formula & symmetry & case & functional & computed Eg^dir [eV] & measured \\
\hline
Sn2Ge3SiN8 & C2 & - & PBE0@PBE & 3.130 & - \\
Mg3SeTe2 & Imm2 & uniaxial strain ∥ [100]: +1.5% & HSE06+D3(BJ) & 3.107 & - \\
vacancy-ordered double perovskite potassium hexabromostannate & Fm-3m & - & PBE0@PBE & 2.893 & - \\
BaCaHf2O6 & Fm-3m & fixed BaCaTi2O6 cell & HSE03 & 5.209 & - \\
ZrGeSiN4 & I212121 & - & HSE06@PBE & 4.384 & - \\
SnGe4SeTe4 & R3m & +2.4% equibiaxial strain in (0001), other strain components zero & rVV10 & 0.794 & - \\
Y2In3BN6 & Cm & - & HSE03 & 1.572 & - \\
ordered Sn0.75Ge0.25O2 & I-42m & fixed Zr3GeO8 cell & PBEsol & 1.023 & - \\
rutile titanium dioxide & - & +1.5% equibiaxial strain in (001), other strain components zero & GW (G0W0@PBE) & 3.245 & unstrained TiO2 (rutile, P42/mnm): smallest direct gap 3.2 eV \\
molybdenum disulfide & - & nanosheet, -0.8% in-plane uniaxial strain perpendicular to the shortest lattice vector & PBE & 1.699 & - \\
Sr3GeSe & P3m1 & - & HSE06@PBE & 1.169 & - \\
sphalerite-type cadmium telluride & - & - & HSE06 & 1.451 & band gap 1.43 eV (zincblende, 298 K) \\
ilmenite-type calcium stannate & - & uniaxial strain ∥ [0001]: -0.5% & HSE06@PBE & 4.999 & - \\
Al3PAs2 & Imm2 & - & HSE06@PBE & 2.244 & - \\
MgCd2ZnTe4 & I-4 & +1% biaxial strain in the (001) plane, other dimensions held & PBE & 1.006 & - \\
AlB5N6 & Amm2 & - & PBE+D3(BJ) & 2.858 & - \\